Calculated properties

Task: estimate the r2SCAN result for TaTlK2Se4 in I-42m (in the unit cell of Rb2TlTaSe4) (remark: without LO-TO splitting).
Answer: ω_max(Γ) 269 cm-1

Task: estimate the PBEsol result for IrMo in P4/mmm (remark: without LO-TO splitting).
Answer: ω_max(Γ) 170 cm-1